DFT results

r2SCAN+rVV10 run on initially clean (10-10) surface of GaN after 3.0 N per nm² have each been replaced by 3 F, 0.99 nm² cell (remark: from a provisional projection) finished: mean ICOHP of the intact back bonds to N before the modification (surface Ga bonded to 1 F of the added atoms) = -5.92 eV, mean ICOHP of the intact back bonds to N after the modification (surface Ga bonded to 1 F of the added atoms) = -5.98 eV
PBEsol on r2SCAN geometries run on bare Cu(100), one impact of a neutral 50 eV Ar atom, incident along the normal, on a line that passes 0.95 Å from Cu at the top and 1.75 Å from Cu at the top, slab at 0 K, at the moment of the greatest force on the projectile (remark: not checked against measurements; one trajectory, not a mean) finished: potential energy (relative to the slab at rest and the projectile far away) = 18.97 eV